Q: What does HSE06 give for the Li atom migrating along Si(0)–Si(II)–O in Si(001)–SiO<sub>2</sub> interface model A (entry 10, 2.37 Å Si–Si bond, 138° Si–O–Si angle) strained by +6.0%?
A: The energy change ΔE of the diffusion jump is -0.600 eV and the E<sub>m</sub> is 0.16 eV.

Q: What does HSE06 (our DFT code, on a learned potential's structure, coarse mesh) give for the Ru (11-23) grain boundary (structure 2) with vacancies at both the loose and tight sites?
A: The segregation energy per defect is -1.73 eV and the grain boundary formation energy is 3.886 J/m².

Task: estimate the CCSD(T) (PySCF, basis: cc-pV(T+d)Z) result for the oxidative addition of the H<sub>3</sub>CH<sub>2</sub>Si–NH<sub>2</sub> bond to CF<sub>2</sub>.
Answer: energy barrier of the insertion reaction 12.91 kJ mol⁻¹

Task: estimate the HSE06 result for the S jump across Si(II)-O-Si(IV) bridge no. 15 (bond angle 142°) in model A of the SiO<sub>2</sub>/Si(001) interface.
Answer: formation energy with the atom's chemical potential taken in crystalline Si 1.13 eV, energy change ΔE of the diffusion jump 0.400 eV and E<sub>m</sub> 0.86 eV